DFT results

Calculations on Ba on Hf's site next to Ta on Hf's site in monoclinic HfO2 [P21/c] (charge -2, spin 1/2, about C1 symmetry, nucleus: Ba with 7 O at 2.36 to 2.59 Å, part of the defect, 3.35 Å from the atom with the most spin) with r2SCAN on HSE06 geometries (remark: the isotropic part lacks core polarization) yield an isotropic ¹³⁷Ba hyperfine coupling a of -3.45 MHz and an axial ¹³⁷Ba hyperfine coupling b (A∥ = a + 2b) of 0.50 MHz.